DFT results

beta-Ga2O3 [C2/m], Y on Ga's site, charge 0, on the Ga site with 6 O at 1.94 to 2.07 Å; DFT (r2SCAN) (remark: such values missed their lab check); O 1s initial-state CLS (binding-energy scale, perfect-crystal reference) of one atom at a distance of 2.1 Å from the defect centre: -0.40 eV; O 1s binding-energy shift from the defect-free crystal in the initial-state approximation (average of 2 atoms 2.2 Å from the defect center): -0.34 eV; O 1s binding energy shift from the defect-free crystal in the initial-state approximation, for one atom 2.3 Å from the defect centre (lower value of 2 site types at this distance): -0.30 eV; initial-state O 1s core-level binding energy shift relative to the pristine crystal, averaged over 2 atoms at 2.3 Å from the defect center (higher value of 2 inequivalent site types at that distance): -0.24 eV; O 1s initial-state CLS (binding-energy scale, perfect-crystal reference) of one atom at a distance of 3.1 Å from the defect centre: 0.32 eV
alpha-quartz GeO₂ [P3₁21], Hᵢ-v_O complex, net charge +1 e; DFT (r2SCAN) (remark: such values missed their lab check); initial-state O 1s core-level binding energy shift relative to the pristine crystal for an atom 2.8 Å from the defect center (higher value of 2 inequivalent site types at that distance): 0.75 eV; O 1s binding energy shift from the defect-free crystal in the initial-state approximation, for one atom 2.9 Å from the defect centre (lower value of 2 site types at this distance): 0.58 eV; initial-state O 1s core-level binding energy shift relative to the pristine crystal for an atom 2.9 Å from the defect center (higher value of 2 inequivalent site types at that distance): 0.71 eV; Ge 2p initial-state CLS (binding-energy scale, perfect-crystal reference) of one atom at a distance of 3.0 Å from the defect centre: 1.22 eV; Ge 2p initial-state CLS (binding-energy scale, perfect-crystal reference) of one atom at a distance of 3.3 Å from the defect centre: 0.71 eV; O 1s initial-state CLS (binding-energy scale, perfect-crystal reference) of one atom at a distance of 3.4 Å from the defect centre: 0.79 eV
InGaZnO4 [P2/m], Zr on Ga's site, Ga and Zn ordered in rows, charge +1; DFT (r2SCAN) (remark: such values missed their lab check); initial-state O 1s core-level binding energy shift relative to the pristine crystal, averaged over 2 atoms at 2.0 Å from the defect center (lower value of 2 inequivalent site types at that distance): 0.45 eV; initial-state O 1s core-level binding energy shift relative to the pristine crystal, averaged over 2 atoms at 2.0 Å from the defect center (higher value of 2 inequivalent site types at that distance): 0.52 eV; O 1s initial-state CLS (binding-energy scale, perfect-crystal reference) of one atom at a distance of 2.2 Å from the defect centre: 0.72 eV
monoclinic ZrO₂ [P2₁/c], C_O-C_O complex, O site (4 × Zr, 2.15–2.27 Å) + O site (3 × Zr, 2.05–2.16 Å), q = -2; DFT (r2SCAN) (remark: such values missed their lab check); O 1s initial-state CLS (binding-energy scale, perfect-crystal reference) of one atom at a distance of 2.7 Å from the defect centre: -0.58 eV; O 1s initial-state CLS (binding-energy scale, perfect-crystal reference) of one atom at a distance of 2.8 Å from the defect centre: -0.48 eV; O 1s initial-state CLS (binding-energy scale, perfect-crystal reference) of one atom at a distance of 3.0 Å from the defect centre: -0.37 eV; O 1s initial-state CLS (binding-energy scale, perfect-crystal reference) of one atom at a distance of 3.1 Å from the defect centre: -0.38 eV; O 1s initial-state CLS (binding-energy scale, perfect-crystal reference) of one atom at a distance of 3.2 Å from the defect centre: -0.17 eV; O 1s initial-state CLS (binding-energy scale, perfect-crystal reference) of one atom at a distance of 3.3 Å from the defect centre: -0.25 eV
rutile (TiO₂), v_Ti-v_O complex, net charge -2 e; DFT (r2SCAN) (remark: such values missed their lab check); O 1s binding energy shift from the defect-free crystal in the initial-state approximation, for one atom 3.6 Å from the defect centre (lower value of 2 site types at this distance): 0.00 eV; initial-state O 1s core-level binding energy shift relative to the pristine crystal, averaged over 2 atoms at 3.6 Å from the defect center (higher value of 2 inequivalent site types at that distance): 0.08 eV; O 1s initial-state CLS (binding-energy scale, perfect-crystal reference) of one atom at a distance of 3.8 Å from the defect centre: -0.02 eV; O 1s initial-state CLS (binding-energy scale, perfect-crystal reference) of one atom at a distance of 4.2 Å from the defect centre: 0.39 eV; O 1s initial-state CLS (binding-energy scale, perfect-crystal reference) of one atom at a distance of 4.7 Å from the defect centre: 0.40 eV
alpha-quartz SiO2 [P3221], Ge on Si's site next to interstitial Na, charge +1; DFT (r2SCAN) (remark: such values missed their lab check); O 1s initial-state CLS (binding-energy scale, perfect-crystal reference) of one atom at a distance of 1.3 Å from the defect centre: 1.45 eV; O 1s initial-state CLS (binding-energy scale, perfect-crystal reference) of one atom at a distance of 2.1 Å from the defect centre: 1.03 eV; O 1s initial-state CLS (binding-energy scale, perfect-crystal reference) of one atom at a distance of 2.2 Å from the defect centre: 1.04 eV; Si 2p initial-state CLS (binding-energy scale, perfect-crystal reference) of one atom at a distance of 2.6 Å from the defect centre: 1.09 eV; O 1s initial-state CLS (binding-energy scale, perfect-crystal reference) of one atom at a distance of 2.6 Å from the defect centre: 1.30 eV; O 1s binding-energy shift from the defect-free crystal in the initial-state approximation (average of 2 atoms 2.9 Å from the defect center): 1.23 eV
monoclinic HfO₂ [P2₁/c], Hᵢ, net charge -1 e; DFT (r2SCAN) (remark: such values missed their lab check); O 1s initial-state CLS (binding-energy scale, perfect-crystal reference) of one atom at a distance of 2.1 Å from the defect centre: -0.40 eV; O 1s BE shift vs. the defect-free crystal in the initial-state approximation (single atom 2.2 Å from the defect centre, 3rd highest in value of 3 environments at this distance): -0.52 eV; oxygen 1s initial-state chemical shift in binding energy, referenced to the perfect lattice, for the atom with the 2nd highest value among 3 distinct kinds lying 2.2 Å from the centre of the defect: -0.28 eV; initial-state O 1s core-level binding-energy shift relative to the perfect crystal (single atom 2.2 Å from the defect center, highest value among 3 inequivalent sites at that distance): -0.16 eV; O 1s initial-state CLS (binding-energy scale, perfect-crystal reference) of one atom at a distance of 2.6 Å from the defect centre: -0.15 eV; O 1s binding energy shift from the defect-free crystal in the initial-state approximation, for one atom 2.7 Å from the defect centre (lower value of 2 site types at this distance): -0.21 eV
HfZrO₄ [Pc], Hᵢ-Ga_Hf complex, ferroelectric orthorhombic phase with alternating (001) planes of Hf and Zr, q = 0; DFT (r2SCAN) (remark: such values missed their lab check); O 1s initial-state CLS (binding-energy scale, perfect-crystal reference) of one atom at a distance of 1.2 Å from the defect centre: 1.33 eV; O 1s binding energy shift from the defect-free crystal in the initial-state approximation, for one atom 2.1 Å from the defect centre (lower value of 2 site types at this distance): -0.36 eV; initial-state O 1s core-level binding energy shift relative to the pristine crystal for an atom 2.1 Å from the defect center (higher value of 2 inequivalent site types at that distance): -0.08 eV; O 1s binding energy shift from the defect-free crystal in the initial-state approximation, for one atom 2.5 Å from the defect centre (lower value of 2 site types at this distance): -0.17 eV; initial-state O 1s core-level binding energy shift relative to the pristine crystal for an atom 2.5 Å from the defect center (higher value of 2 inequivalent site types at that distance): -0.05 eV; O 1s initial-state CLS (binding-energy scale, perfect-crystal reference) of one atom at a distance of 2.6 Å from the defect centre: 0.00 eV
rutile SnO₂ [P4₂/mnm], Zn_Sn-Nb_Sn complex, net charge -1 e; DFT (r2SCAN) (remark: such values missed their lab check); O 1s binding-energy shift from the defect-free crystal in the initial-state approximation (average of 2 atoms 1.4 Å from the defect center): -0.22 eV; O 1s binding-energy shift from the defect-free crystal in the initial-state approximation (average of 2 atoms 2.5 Å from the defect center): -0.84 eV; O 1s binding-energy shift from the defect-free crystal in the initial-state approximation (average of 2 atoms 2.7 Å from the defect center): -0.17 eV; O 1s binding-energy shift from the defect-free crystal in the initial-state approximation (average of 2 atoms 3.4 Å from the defect center): -1.12 eV; O 1s binding-energy shift from the defect-free crystal in the initial-state approximation (average of 2 atoms 3.5 Å from the defect center): -0.37 eV
Cu₂O [Pn3̄m], N_O, net charge -1 e; DFT (r2SCAN) (remark: such values missed their lab check); O 1s initial-state CLS (binding-energy scale, perfect-crystal reference) of one atom at a distance of 3.7 Å from the defect centre: -0.57 eV
HfSiO4 [I41/amd], N on O's site next to a vacancy of O, charge +1; DFT (r2SCAN) (remark: such values missed their lab check); O 1s initial-state CLS (binding-energy scale, perfect-crystal reference) of one atom at a distance of 3.7 Å from the defect centre: 0.50 eV; O 1s initial-state CLS (binding-energy scale, perfect-crystal reference) of one atom at a distance of 3.8 Å from the defect centre: 0.50 eV; O 1s initial-state CLS (binding-energy scale, perfect-crystal reference) of one atom at a distance of 3.9 Å from the defect centre: 0.32 eV; O 1s binding-energy shift from the defect-free crystal in the initial-state approximation (average of 2 atoms 4.0 Å from the defect center): 0.14 eV; Si 2p initial-state CLS (binding-energy scale, perfect-crystal reference) of one atom at a distance of 4.6 Å from the defect centre: 0.54 eV; O 1s initial-state CLS (binding-energy scale, perfect-crystal reference) of one atom at a distance of 5.4 Å from the defect centre: 0.71 eV
bixbyite In₂O₃ [Ia3̄], Se_O, net charge +2 e; DFT (r2SCAN) (remark: such values missed their lab check); O 1s initial-state CLS (binding-energy scale, perfect-crystal reference) of one atom at a distance of 1.8 Å from the defect centre: 2.32 eV; O 1s binding energy shift from the defect-free crystal in the initial-state approximation, for one atom 3.0 Å from the defect centre (lower value of 2 site types at this distance): 0.62 eV; initial-state O 1s core-level binding energy shift relative to the pristine crystal for an atom 3.0 Å from the defect center (higher value of 2 inequivalent site types at that distance): 0.77 eV; O 1s initial-state CLS (binding-energy scale, perfect-crystal reference) of one atom at a distance of 3.1 Å from the defect centre: 0.60 eV; O 1s binding energy shift from the defect-free crystal in the initial-state approximation, for one atom 3.3 Å from the defect centre (lower value of 2 site types at this distance): 1.03 eV; initial-state O 1s core-level binding energy shift relative to the pristine crystal for an atom 3.3 Å from the defect center (higher value of 2 inequivalent site types at that distance): 1.09 eV
B1 MgO, S_O, net charge 0 e; DFT (r2SCAN) (remark: such values missed their lab check); O 1s binding-energy shift from the defect-free crystal in the initial-state approximation (average of 10 atoms 3.0 Å from the defect center): -0.06 eV; O 1s initial-state CLS (binding-energy scale, perfect-crystal reference) of one atom at a distance of 4.2 Å from the defect centre: 0.13 eV; O 1s binding-energy shift from the defect-free crystal in the initial-state approximation (average of 5 atoms 4.3 Å from the defect center): 0.13 eV
zincite (ZnO), Pb_Zn, net charge 0 e; DFT (r2SCAN) (remark: such values missed their lab check); O 1s binding-energy shift from the defect-free crystal in the initial-state approximation (average of 3 atoms 2.3 Å from the defect center): -0.17 eV; O 1s initial-state CLS (binding-energy scale, perfect-crystal reference) of one atom at a distance of 2.4 Å from the defect centre: -0.25 eV; O 1s initial-state CLS (binding-energy scale, perfect-crystal reference) of one atom at a distance of 3.3 Å from the defect centre: 0.16 eV; O 1s initial-state CLS (binding-energy scale, perfect-crystal reference) of one atom at a distance of 3.8 Å from the defect centre: 0.11 eV
sapphire (Al₂O₃), C_O, net charge -2 e; DFT (r2SCAN) (remark: such values missed their lab check); O 1s initial-state CLS (binding-energy scale, perfect-crystal reference) of one atom at a distance of 3.4 Å from the defect centre: -1.88 eV; O 1s initial-state CLS (binding-energy scale, perfect-crystal reference) of one atom at a distance of 3.5 Å from the defect centre: -1.86 eV